r2SCAN+rVV10 shifted to the HSE06 gap gives HgNpS2 (space group P-3m1, no. 164) a calculated absorption onset energy minus bandgap of 0.23 eV, an energy at which direct absorption first reaches 10 per micrometre of 1.52 eV, a direct absorption coefficient at 589 nm of 11 per μm and a limiting efficiency of a 0.5-micrometre-thick solar cell based on the direct absorption spectrum of 25.6 %.
r2SCAN+rVV10 shifted to the HSE06 gap gives BaS2 (barium disulfide) (space group C2/c, no. 15) a calculated absorption onset energy minus bandgap of 0.22 eV, an energy at which direct absorption first reaches 10 per micrometre of 3.22 eV, a direct absorption coefficient at 589 nm of 0.00 per μm and a limiting efficiency of a 0.5-micrometre-thick solar cell based on the direct absorption spectrum of 4.9 %.